Simulation summary

| compound | symmetry | system | functional | remark | result |
|---|---|---|---|---|---|
| K3In2Br5 | I4/mmm | - | r2SCAN | - | electron band mass 0.36 m_e |
| germanium(101) slab | P4$_2$/mnm, No. 136 | 9.7 Å slab, dangling bonds saturated with H | PBEsol | - | electron affinity χ 3.55 eV |
| ordered HgSe$_{0.5}$Te$_{0.5}$ | I$\bar{4}$2d, No. 122 | S incorporated on the Te sublattice, on 1 of 8 sublattice sites | WC | doubtful: it includes the strain energy of another functional's geometry | ΔE$_{sub}$ -0.18 eV |
| Ni3AuO | Pm-3m | Cl substituting for O, 1 in 7 | SOGGA | - | average DOS within approximately ±0.4 eV of the Fermi level 1.382 states/eV per atom |
| La3Ru2Zn9 | C2/m | neutral Ru-on-La antisite (17-fold site), 28-atom cell, from the pure elements | MACE-MPA-0 (machine-learned potential) | - | defect formation energy 3.08 eV |
| ordered Hf$_{0.75}$Ti$_{0.25}$SSe | Pm, No. 6 | 2D form, 1 ML | r2SCAN+rVV10 | - | electron affinity χ 5.39 eV |
| Al$_2$In$_3$N$_4$As(11$\bar{2}$0) slab | R3m, No. 160 | film 5.3 angstroms in thickness | SCAN+rVV10 | - | electron affinity χ 4.63 eV |
| La7YCo3 | P3 | neutral O interstitial, 33-atom cell, from the pure elements | mBEEF | doubtful: it includes the strain energy of another functional's geometry | defect formation energy -5.84 eV |
| IrSc$_2$Lu$_4$O$_{12}$ | P1, No. 1 | - | mBEEF | doubtful: it includes the strain energy of another functional's geometry | excess enthalpy over a mechanical mixture of R$\bar{3}$ Sc$_6$IrO$_{12}$ and R$\bar{3}$ Lu$_6$IrO$_{12}$ 3.867 meV/atom |
| TiCu4 | I4/m | - | EAM (force field) | - | mean atomic volume 12.9 Å³ per atom |
| Cu$_5$Ag$_2$Ni | R3m, No. 160 | Li incorporated on the Cu sublattice (site 2 of 5), with 5% lithium | r2SCAN+rVV10 | doubtful | cell spin magnetic moment 1.871 μ_B |
| Ta$_3$Si$_5$C$_8$ | P3m1, No. 156 | N incorporated on the C sublattice (site 3 of 8), with 12.5% nitrogen | r2SCAN | - | average DOS within approximately ±0.4 eV of the Fermi level 0.299 states/eV per atom |